## H2 Hf1 S1 (space group R3m)
PET-OMAD-S (machine-learned potential) results
E_form: -0.96 eV atom⁻¹

## Pb1 Se1 Sn2 Te2 (space group C2)
PBEsol results
remark: doubtful: it relaxed to a cell whose proportions differ from the given one's by over 8%
E_form: -0.36 eV atom⁻¹